DFT results

rhombohedral ZnIn4P4S (R3m) was studied in r2SCAN+rVV10, where its formation energy per atom equals -0.44 eV/atom.
monoclinic IrCu2 (C2/m) was studied in r²SCAN, where its formation energy per atom equals 0.05 eV/atom.
Within r²SCAN, hexagonal Sc3GaN2 (P63/mmc) is found to have a formation energy per atom of -1.64 eV/atom.
Within HSE, orthorhombic Mn3(BO3)2 (Pnnm) is found to have a formation energy per atom of -2.25 eV/atom.
orthorhombic La2Ni2Sn (Immm) was studied in r²SCAN, where its formation energy per atom equals -0.53 eV/atom.
Within r2SCAN+rVV10, Ga2V3O8 (R-3m) is found to have a formation energy per atom of -2.44 eV/atom.
monoclinic KSmP2S6 (P21) was studied in r2SCAN+rVV10, where its formation energy per atom equals -1.16 eV/atom.
Within r2SCAN+rVV10, triclinic InAl7Si16O40(O2)4 (P1) is found to have a formation energy per atom of -2.83 eV/atom.
monoclinic Au2TeS (Cm) was studied in r²SCAN, where its formation energy per atom equals -0.10 eV/atom.
cubic Nd6DySe8 (Fm-3m) was studied in r2SCAN+rVV10, where its formation energy per atom equals -2.17 eV/atom.
Within r²SCAN, monoclinic Sr2ErBiO6 (P21/c) is found to have a formation energy per atom of -2.70 eV/atom.
Within r2SCAN+rVV10, rhombohedral Pb3SnTe4 (R-3m) is found to have a formation energy per atom of -0.43 eV/atom.
Within r²SCAN, trigonal Fe2Co3Al (P-3m1) is found to have a formation energy per atom of -0.34 eV/atom.
Within optB86b-vdW, rhombohedral In2SeS (R3m) is found to have a formation energy per atom of -0.51 eV/atom.
monoclinic Al2TeSe2 (Cc) was studied in r²SCAN, where its formation energy per atom equals -0.82 eV/atom.
monoclinic Ca5Pb2VBr16 (Cm) was studied in HSEsol, where its formation energy per atom equals -1.82 eV/atom.
Within r²SCAN, monoclinic AgMg2InSe4 (Cm) is found to have a formation energy per atom of -0.98 eV/atom.
orthorhombic Ge2Te2S (Cmc21) was studied in r2SCAN+rVV10, where its formation energy per atom equals -0.06 eV/atom.
orthorhombic Mg2Pd5Bi (Pbam) was studied in r²SCAN, where its formation energy per atom equals -0.53 eV/atom.
brown phase BaNd2CuO5 was studied in r²SCAN, where its formation energy per atom equals -2.86 eV/atom.
Within r2SCAN+rVV10, Ag2HgSnSe3S (Cm) is found to have a formation energy per atom of -0.27 eV/atom.
Within r²SCAN, monoclinic Sr3CaAg4 (Pm) is found to have a formation energy per atom of -0.29 eV/atom.
Within GGA-PBEsol, Sc4AsTe3 (Cmmm) is found to have a formation energy per atom of -1.27 eV/atom.
orthorhombic NaAuGe (Imm2) was studied in r²SCAN, where its formation energy per atom equals -0.34 eV/atom.